Q: What does DFT-r2SCAN give for BeSnAsP [Cc] (temperature: 900)?
A: The maximum directional lattice thermal conductivity at 900 K from the Boltzmann transport equation with r2SCAN is 7.81 W/(m K), the Tr(κL)/3 of the isotopically pure material at 900 K (BTE, r2SCAN functional) is 7.58 W/(m K), the four-phonon scattering fraction for heat-carrying modes at 900 K from the Boltzmann transport equation with r2SCAN is 16.2 %, the phonon mean free path at 50% cumulative lattice thermal conductivity at 900 K (BTE, r2SCAN) is 115.9 nm, the lattice contribution to the thermal conductivity along a at 900 K (Boltzmann transport, r2SCAN functional) is 7.32 W/(m K) and the BTE-calculated b-direction phonon thermal conductivity κph at 900 K in r2SCAN is 7.53 W/(m K).